DFT results

Task: estimate the rev-vdW-DF2 with spin-orbit coupling result for a 6-layer stack of WSe2 in AbA BcB CaC AbA BcB AbA stacking (site order: bottom to top, uppercase = anion) (remark: not checked against measurements).
Answer: mean electrostatic potential at layer 2's atoms minus layer 1's (from the bottom) -42.5 mV, mean electrostatic potential at layer 3's atoms minus layer 2's (from the bottom) -52.9 mV, mean electrostatic potential at layer 4's atoms minus layer 3's (from the bottom) -52.9 mV, mean electrostatic potential at layer 5's atoms minus layer 4's (from the bottom) -50.9 mV and mean electrostatic potential at layer 6's atoms minus layer 5's (from the bottom) 40.4 mV

Q: What does rev-vdW-DF2 with spin-orbit coupling give for a 6-layer stack of BN in Ab Ca Bc Ca Ab Bc stacking (site order: bottom to top, uppercase = anion) (remark: not checked against measurements)?
A: The mean electrostatic potential at layer 2's atoms minus layer 1's (from the bottom) is -107.9 mV, the mean electrostatic potential at layer 3's atoms minus layer 2's (from the bottom) is -134.9 mV, the mean electrostatic potential at layer 4's atoms minus layer 3's (from the bottom) is 136.8 mV, the mean electrostatic potential at layer 5's atoms minus layer 4's (from the bottom) is 139.9 mV and the mean electrostatic potential at layer 6's atoms minus layer 5's (from the bottom) is 107.9 mV.